Simulation summary

ThAs in Pm-3m was studied in DFT (r2SCAN), where its average Bader volume per Th atom equals 23.4 Å^3 and its average Bader volume per As atom equals 25.6 Å^3.
HfTi₆In in Amm2 was studied in DFT (r2SCAN), where its average Bader volume per Hf atom equals 23.6 Å^3, its average Bader volume per Ti atom equals 16.3 Å^3 and its average Bader volume per In atom equals 26.9 Å^3.
La₄AgGa₁₂ in Im3̄m was studied in DFT (r2SCAN), where its average Bader volume per La atom equals 22.2 Å^3, its average Bader volume per Ag atom equals 23.1 Å^3 and its average Bader volume per Ga atom equals 20.6 Å^3.
Within DFT (r2SCAN), BaZn₂Si₂ in I4/mmm is found to have an average Bader volume per Ba atom of 24.4 Å^3, an average Bader volume per Zn atom of 16.4 Å^3 and an average Bader volume per Si atom of 22.5 Å^3.
Yb4Ge3Si in Pmm2 was studied in DFT (r2SCAN), where its average Bader volume per Yb atom equals 17.7 Å^3, its average Bader volume per Ge atom equals 27.9 Å^3 and its average Bader volume per Si atom equals 27.0 Å^3.
matlockite-type strontium chloride fluoride in P4/nmm was studied in DFT (r2SCAN), where its average Bader volume per Sr atom equals 16.9 Å^3, its average Bader volume per Cl atom equals 29.0 Å^3 and its average Bader volume per F atom equals 13.5 Å^3.
Na₅FeCl₈ in Cmmm was studied in r2SCAN+U+rVV10, where its average Bader volume per Na atom equals 9.0 Å^3, its average Bader volume per Fe atom equals 9.2 Å^3 and its average Bader volume per Cl atom equals 33.8 Å^3.
CaB12C2 in Imma was studied in DFT (r2SCAN), where its average Bader volume per Ca atom equals 10.5 Å^3, its average Bader volume per B atom equals 6.5 Å^3 and its average Bader volume per C atom equals 11.9 Å^3.
Within DFT (r2SCAN), Sc₆SiBi₂ in P6̄2m is found to have an average Bader volume per Sc atom of 14.6 Å^3, an average Bader volume per Si atom of 36.5 Å^3 and an average Bader volume per Bi atom of 41.9 Å^3.
Within DFT (r2SCAN), NaBe₂GaF₈ in C2/m is found to have an average Bader volume per Na atom of 9.1 Å^3, an average Bader volume per Be atom of 1.3 Å^3, an average Bader volume per Ga atom of 6.3 Å^3 and an average Bader volume per F atom of 15.1 Å^3.
Rb₃Sc₃HfS₈ in R3̄m was studied in r2SCAN+rVV10, where its average Bader volume per Rb atom equals 26.6 Å^3, its average Bader volume per Sc atom equals 10.1 Å^3, its average Bader volume per Hf atom equals 12.3 Å^3 and its average Bader volume per S atom equals 30.5 Å^3.
BaPt₃GaSi in Cmcm was studied in DFT (r2SCAN), where its average Bader volume per Ba atom equals 25.9 Å^3, its average Bader volume per Pt atom equals 27.3 Å^3, its average Bader volume per Ga atom equals 15.2 Å^3 and its average Bader volume per Si atom equals 9.8 Å^3.
Ca₄Mg in C2/m was studied in DFT (r2SCAN), where its average Bader volume per Ca atom equals 27.0 Å^3 and its average Bader volume per Mg atom equals 85.6 Å^3.
Ca₂MgZn₃ in P6₃/mmc was studied in DFT (r2SCAN), where its average Bader volume per Ca atom equals 15.5 Å^3, its average Bader volume per Mg atom equals 10.6 Å^3 and its average Bader volume per Zn atom equals 29.2 Å^3.
Within r2SCAN+rVV10, PtSe₂ (platinum(IV) selenide) in R3̄m is found to have an average Bader volume per Pt atom of 17.8 Å^3 and an average Bader volume per Se atom of 24.1 Å^3.
Within r2SCAN+rVV10, In₂GaI₅ in Cm is found to have an average Bader volume per In atom of 36.1 Å^3, an average Bader volume per Ga atom of 14.9 Å^3 and an average Bader volume per I atom of 51.0 Å^3.
Ba₃MgIr₂O₉ in P3̄m1 was studied in DFT (r2SCAN), where its average Bader volume per Ba atom equals 20.7 Å^3, its average Bader volume per Mg atom equals 4.7 Å^3, its average Bader volume per Ir atom equals 11.0 Å^3 and its average Bader volume per O atom equals 12.0 Å^3.
HfTiRh in P4/mmm was studied in DFT (r2SCAN), where its average Bader volume per Hf atom equals 17.4 Å^3, its average Bader volume per Ti atom equals 11.8 Å^3 and its average Bader volume per Rh atom equals 21.6 Å^3.
Bi₃CoO₆ in Cmc2₁ was studied in r2SCAN+U, where its average Bader volume per Bi atom equals 18.7 Å^3, its average Bader volume per Co atom equals 10.7 Å^3 and its average Bader volume per O atom equals 14.5 Å^3.
Within r2SCAN+rVV10, NaYbSe₂ in P6₃/mmc is found to have an average Bader volume per Na atom of 9.9 Å^3, an average Bader volume per Yb atom of 15.1 Å^3 and an average Bader volume per Se atom of 37.4 Å^3.
Within DFT (r2SCAN), Zr₂CuGeSi₃ in Cmcm is found to have an average Bader volume per Zr atom of 13.9 Å^3, an average Bader volume per Cu atom of 12.5 Å^3, an average Bader volume per Ge atom of 19.1 Å^3 and an average Bader volume per Si atom of 18.2 Å^3.
BaSr₃Pd₂ in C2/m was studied in r2SCAN+rVV10, where its average Bader volume per Ba atom equals 37.1 Å^3, its average Bader volume per Sr atom equals 37.9 Å^3 and its average Bader volume per Pd atom equals 37.6 Å^3.
Y₂Rh₃CuGe₄ in P4̄m2 was studied in DFT (r2SCAN), where its average Bader volume per Y atom equals 15.6 Å^3, its average Bader volume per Rh atom equals 20.5 Å^3, its average Bader volume per Cu atom equals 14.5 Å^3 and its average Bader volume per Ge atom equals 16.9 Å^3.
C₄H₁₄O₆P₂Sn in P2₁/c was studied in r2SCAN+rVV10, where its average Bader volume per Sn atom equals 12.4 Å^3, its average Bader volume per H atom equals 6.9 Å^3, its average Bader volume per C atom equals 10.7 Å^3, its average Bader volume per P atom equals 3.8 Å^3 and its average Bader volume per O atom equals 16.2 Å^3.